First-principles data

With rev-vdW-DF2//r2SCAN+rVV10, we obtain for the removal of one surface atom as AlBr3(g) on Al(110) + 17.8 Br/nm² (adsorbed on the bare surface) (0.90 nm² cell) (remark: not checked against measurements; a rebuilt layer, which a real surface needn't reach; an upper bound) a lowest-energy removal cost among the sites examined, any ligands taken off the surface of -0.81 eV.
Calculations on the removal of one surface atom as H2O(g) on initially bare rutile SnO2(110), after adsorbing 7.0 HCl per nm² (1.29 nm² cell) with RPBE//r2SCAN+rVV10 (remark: not checked against measurements; a rebuilt layer, which a real surface needn't reach; an upper bound; sensitive to the slab's thickness) yield a lowest-energy removal cost among the sites examined, any ligands taken off the surface of 0.48 eV.
Calculations on the reaction SiMe2(NMe2)2 → C6H17N2Si* + H* (by C-H scission; SiMe2(NMe2)2 = bis(dimethylamino)dimethylsilane) on bare C54-TiSi2(001) (1.57 nm² cell) with optB88-vdW//r2SCAN+rVV10 (remark: r2SCAN+rVV10 missed its lab check on barriers; the slab has a lower form) yield an energy barrier with respect to the adsorbed state of 0.93 eV and a transition-state energy relative to the separated reactants of -0.38 eV.
With transition-state theory on r2SCAN+rVV10, we obtain for the reaction [C4H9S]* + Hf(NMe2)4 → NMe2* + [C4H9S]Hf(NMe2)3 (Hf(NMe2)4 = tetrakis(dimethylamido)hafnium) at a full inhibitor layer of butanethiol (bound by BuSH + OH* → C4H9S* + H2O; 4.1 per nm²), less one molecule per cell, on amorphous MoO3 slab with a surface OH density of 4.1 per nm², modeling the native oxide on molybdenum (1.46 nm² cell, gas at 10 Pa) (remark: not checked against measurements; in the adsorbed product the ligand only bridges to the surface; no saddle was found; one patch of a glass that a learned potential made; the products lie above the transition state; with estimated vibrations) a log10(net TOF / s⁻¹) at 150 °C, without competing reactions of -5.9, a log10(net TOF / s⁻¹) at 250 °C, without competing reactions of -4.1 and a log10(net TOF / s⁻¹) at 350 °C, without competing reactions of -2.9.
With PBE0-D3(BJ) on r2SCAN+rVV10 geometries, we obtain for the reaction Si-O + H2O → Si-OH + H-O of one molecule with one Si-O bond in amorphous Si-O-C network in which 9% of the atoms are C and none are H (model stoichiometry Si42C10O64) (at one 1.63 Å bond picked as typical, with the attacked Si bonded to 3 O and 1 C, and the leaving O to 2 Si at an angle of 139° to the bond) (remark: not checked against measurements; the glass is a bond-switching model; other bonds change too) an energy of the molecular precursor state relative to the gas-phase molecule plus the empty glass of 0.54 eV.
Calculations on the reaction C (second layer) + Si (top layer) → C (top layer) + Si (second layer) (direct exchange between the top two layers; the two bonded atoms swap places directly, with no adatom or vacancy to help) on H-covered Si(001)-2×1, strained by −1.5% in its plane (2.29 nm² cell) with r2SCAN+rVV10 (remark: a structure isn't fully relaxed; its electronic state is in doubt) yield a change in activation barrier due to zero-point energy of 0.00 eV.
With rev-vdW-DF2, we obtain for [CH3][N]1[SiH]2[N]([CH3])[C]12[CH3] adsorbed on Ir(111) (remark: a pose with a barely broken bond is lower; some starts fell apart, so it may be short-lived) a ΔE_ZPE upon adsorption of 0.03 eV, a total net Bader charge summed over the adsorbate atoms of 0.63 e, an adsorbate-induced work function change, one adsorbate per 1.03 nm² of -1.29 eV and a highest unscaled harmonic adsorbate frequency ω_max of 3026 cm^-1.
Calculations on the reaction of SiBr4 with HCOOH to form SiBr3OCHO and HBr in the gas phase with transition-state theory with Eckart tunneling on PW6B95-D3(BJ)//ωB97X-D3(BJ) (remark: the same calculation in ωB97M-V missed its lab check on rates; part of the path wasn't followed, so the barrier may be higher) yield a log10 k_HPL at 100 °C (k in cm³/molecule/s) of -25.6, a log10 k_HPL at 200 °C (k in cm³/molecule/s) of -23.3, a log10 k_HPL at 300 °C (k in cm³/molecule/s) of -21.7 and a log10 k_HPL at 400 °C (k in cm³/molecule/s) of -20.6.
Calculations on the gas-phase ion-pair formation e⁻ + MoCp2Cl → MoCp2⁺ + Cl⁻ + e⁻ with PBE0-D3(BJ)//ωB97X-D3(BJ) (remark: not checked against measurements) yield a thermochemical threshold Eth(0 K) of 5.74 eV.
With r2SCAN+rVV10//rev-vdW-DF2, we obtain for hydrogen abstraction from CH3OH* by acac*, yielding CH3O* and Hacac*, on Ru(0001) (Hacac: acetylacetone (enol), acac: acetylacetonate) (remark: the same calculation in rev-vdW-DF2 missed its lab check) a ΔE‡ from the separately adsorbed reactants of 0.16 eV.
Calculations on the etch step (*Si)GeHF2 + HCl(g) → *SiH + GeHClF2(g) (HCl breaking the last Ge-Si back bond) on Si(111), with one H on each top Si atom (1.15 nm² cell) with r2SCAN+rVV10 (remark: its k-points omit Γ, so the gap may be too wide) yield an energy of the highest occupied state of the initial slab, referenced to vacuum of -5.51 eV, a lowest unoccupied orbital energy of the initial slab on the absolute vacuum scale of -4.08 eV and an E_HOMO of the reacted slab (E_vac = 0, any gas product removed) of -5.05 eV.
With r2SCAN meta-GGA, we obtain for wurtzite GaN with Sr on 25% of the cation sites and Zr on 25% of the cation sites (stress-free, one quasi-random Ga24Sr12Zr12N48 cell) (remark: not checked against measurements) a unit-cell edge length a of 3.512 Å and a c-axis lattice constant of 5.397 Å.
Calculations on the reaction Zr(CH3NCH2)(N(CH3)2)3* → Zr(N(CH3)2)3* + CH3NCH2* on Si-terminated ZrSi2(021) (axes c < a < b) with rev-vdW-DF2 (remark: this method puts whole depositions too far uphill) yield a ΔE of reaction with adsorbates at infinite separation of 0.08 eV.
Calculations on an O-site vacancy in zircon-type ZrSiO4 (charge -1, spin 1/2, about Cs symmetry, nucleus: O with 1 Si at 1.64 Å and 2 Zr at 2.11 to 2.25 Å, 2.25 Å from the atom with the most spin) with r2SCAN on HSE06 geometries (remark: in a test radical the isotropic part was over 25% off the all-electron value) yield an isotropic part of the ¹⁷O hyperfine tensor of -0.61 MHz and a uniaxial hyperfine constant b of the oxygen-17 nucleus (A∥ = a + 2b) of -1.68 MHz.
Calculations on a P dopant on a Zr site in orthorhombic perovskite PbZrO3 (#55) (in the growth that favours it most, with chemical potentials relative to the elements of -3.52 eV for P and -6.26 eV for Zr) with r2SCAN with HSE06 band edges (remark: not checked against measurements) yield an E_form at the VBM (q = +1) of 0.04 eV, an E_form at the VBM (q = -1) of 6.43 eV and a defect formation energy at mid-gap of 1.97 eV.
With r2SCAN meta-GGA, we obtain for an O atom (neighbours In at 1.99 Å (which has 4 O), In at 2.05 Å (5 O), In at 2.13 Å (6 O); 2.01 Å from the defect) at an O vacancy (charge +2; the missing O was bonded to 3 In; nearest metals In at 2.2 Å, In at 2.3 Å, In at 2.3 Å, In at 3.6 Å and In at 3.6 Å) in amorphous In-Ga oxide (In:Ga = 3:1) (remark: not checked against measurements; a learned potential made the glass; without the cell's charged background, about 0.2 eV higher per unit of positive charge; with the core hole its sign may differ) an O 1s binding energy shift without final-state effects, relative to the O average in the defect-free film of 0.31 eV and an initial-state oxygen 1s core-electron binding energy minus that of the same atom without the defect of 0.84 eV.
With scalar-relativistic MP2, we obtain for a single gas-phase pair of neutral H and Ir atoms (lowest electronic state found, spin-unrestricted) (remark: unlike r2SCAN's) a Nα − Nβ at R = 0.6 Å of 2, a Nα − Nβ at R = 0.7 Å of 2 and a Nα − Nβ at R = 0.8 Å of 2.
With PBEsol on HSE06 geometries, we obtain for As on Si's site next to interstitial H in alpha-quartz SiO2 (P3221) (charge -1, spin 1/2, about C1 symmetry, nucleus: Si with 4 O at 1.58 to 1.63 Å, 2.94 Å from the atom with the most spin) (remark: this charge is never the stable one) a spin density integrated over the atom's Voronoi cell of 0.011 electrons.
Calculations on H trapped at a vacancy of Si in IrSi (Pnma) with RPBE on rescaled r2SCAN geometries (remark: not checked against measurements) yield a log₁₀(N_vac/N_host) for a trapped H fraction of 0.5 at T = 100 °C of -13.6, a log₁₀(N_vac/N_host) for a trapped H fraction of 0.5 at T = 400 °C of -7.4 and a log₁₀(N_vac/N_host) for a trapped H fraction of 0.5 at T = 800 °C of -4.5.
Calculations on F on O's site in amorphous Ga-Zn oxide (Ga:Zn = 1:1) (at an O site originally bonded to Ga at 1.84 Å, Ga at 1.89 Å, Zn at 1.91 Å) with HSE06 hybrid DFT (remark: a learned potential made the glass; not checked against measurements; one site in one model; includes a lasting rearrangement of the glass) yield a transition level (+/-) below Ec of -0.07 eV.
With transition-state theory on optB88-vdW//r2SCAN+rVV10, we obtain for the reaction Mo(CO)6 → Mo(CO)5* + CO at a full inhibitor layer of 2,2,6,6-tetramethyl-3,5-heptanedione (enol) (bound by Hthd + NH2* → C11H19O2* + NH3; 1.7 per nm²) on amorphous Si3N4 with 4.3 NH2 and 4.3 NH per nm² (1.16 nm² cell, gas at 10 Pa) (remark: not checked against measurements; from a constrained structure, not a true saddle; its edge-sharing tetrahedra may be unusually reactive; one patch of a glass that a learned potential made; the slab has a lower form; with estimated vibrations) a base-10 logarithm of the unimolecular rate constant from the adsorbed state in s⁻¹ at 250 °C of -41.9.
Calculations on an isolated [111] nanowire with a diameter of 0.56 nm, made of Ag (#225) (10 atoms per repeat) with r2SCAN meta-GGA (remark: partly reconstructed from the ideal cut) yield a mean bond-length relaxation (d_relaxed − d_ideal)/d_ideal from the ideal cut of -1.6 % and a maximum internuclear distance across the wire of 4.5 Å.
Calculations on N on O's site in amorphous In-Ga-Zn oxide (In:Ga:Zn = 2:1:2) (charge +1, as N bonded to an O, with O bonded to Zn at 2.19 Å, In at 2.24 Å, and N bonded to Ga at 1.92 Å, In at 2.13 Å, In at 2.21 Å) with r2SCAN meta-GGA (remark: a learned potential made the glass) yield an oxygen–nitrogen bond length of 1.520 Å, a highest harmonic LVM wavenumber of the defect in a rigid host of 752 cm^-1, a q_Bader of that O of -0.86 e and a q_Bader of that N of -0.89 e.
With HSE06 on r2SCAN geometries, we obtain for an O atom (bonded to 3 In; 3.67 Å from the defect) at interstitial H (charge -1; as a hydroxyl; nearest metals Ga at 2.4 Å, Ga at 2.5 Å, In at 2.7 Å, In at 2.7 Å and Ga at 2.7 Å) in amorphous ternary oxide containing indium and gallium in a mole ratio of 1 to 1 (remark: such values missed their lab check; a learned potential made the glass; metals trap two of the electrons, and in HSE06 such forms are almost never as stable as charge +1; includes a lasting rearrangement of the glass) a C_Q(¹⁷O) of 5.34 MHz.
Calculations on a C atom (bonded to 3 H and C) of gaseous N,N-dimethylpropylamine (NMe2Pr) (isolated molecule) with RPBE ΔSCF on r2SCAN+rVV10 geometries yield a C 1s ionization potential (IP, relative to vacuum, aligned to one experimental line) of 290.27 eV and a C 1s chemical shift referenced to the carbon atom bonded to 4 H in the free CH4 molecule of -0.57 eV.
With scalar-relativistic MP2, we obtain for a single gas-phase pair of neutral S and Os atoms (lowest electronic state found, head-on collision, by centre-of-mass energy) (remark: not checked against measurements; lacks spin-orbit coupling, which matters here; far from CCSD(T), as second order isn't enough) a minimum internuclear distance at a collision energy of 10 eV of 1.431 Å.
Calculations on an isolated pair of neutral V and Rh atoms (lowest electronic state found, head-on collision, by centre-of-mass energy) with scalar-relativistic LDA (remark: not checked against measurements) yield a minimum internuclear distance at a collision energy of 1000 eV of 0.593 Å and a minimum internuclear distance at a collision energy of 3000 eV of 0.4107 Å.
With B3LYP-D4/C-PCM, we obtain for the transition state in the aqueous oxidation of the Ge-Ge bond of Ge(GeH3)3-GeH3 (a cluster model of germanium) by peracetic acid (3 further explicit waters, etchant at 1 mol/L, one-step oxidation; at this point: 2 Ge-O bonds form, Ge-Ge breaks and O-O breaks) a Ge–Ge_LG distance (LG: leaving group) of 2.584 Å, a magnitude of the imaginary wavenumber of 506 cm^-1, a forming Ge–O bond distance of 2.618 Å and an entering group–reaction centre–leaving group angle of 54 °.
With HSE06 on r2SCAN geometries, we obtain for the hexagonal stacking inclusion, four layers thick, on (111) in CdSe (#216) (both faces together, repeated every 57 Å) (remark: not checked against measurements) a calculated band gap of the perfect crystal of 1.486 eV.
With r2SCAN on r2SCAN+rVV10 geometries, we obtain for a free-standing (111) slab of polar orthorhombic (Pca21) HfO2 with 3 cation layers (polar axis c, with 4 H2O taken up on each face per 45 Å² cell) (remark: not checked against measurements; includes the effect of the field from its faces' net charge) a surface excess energy per unit area relative to the parent crystal and gaseous H2O at 0 K, averaged over both sides of -0.268 J/m² and a ΔE vs. bulk m-phase (P21/c) and free H2O at 0 K of -63.6 meV per cation.
Calculations on the γ-line for a rigid shift of 1/2[1-11] on the (110) plane of V (#229) with r2SCAN meta-GGA yield a slip vector magnitude of 2.583 Å.
Calculations on polar orthorhombic (Pca21) ZrO2 with Ba on 6.25% of the cation sites and compensating vacancies on 3.12% of the O sites ((001) film at +2% biaxial strain, one quasi-random Zr30Ba2O62 cell, single domain, axis 1 the long one and 3 along the polarization as counted from fluorite) with DFT (PBEsol) (remark: not checked against measurements) yield an elastic modulus C44 of 65 GPa, an elastic modulus C55 of 48 GPa and an elastic modulus C66 of 54 GPa.